Calculated properties

[r²SCAN] LiPF6 [P312]: magnetic moment = 0.00 μB/atom
[HSEsol] CsRbAgIBr2 [Pnma]: V/N = 38.3 Å³ per atom